When Mg2VO3 (C2/m, no. 12) is calculated with PET-OMat-S (machine-learned potential) (remark: doubtful), the atomic volume is 10.1 Å³/atom. We ran DFT (PBEsol) on alpha-Ga4GeO8 (+3% uniaxial deformation along [010], cell otherwise fixed) and found that its ΔE vs. the undeformed cell is 10.22 meV atom⁻¹ and its σ (uniaxial, tension positive) is 10.14 GPa.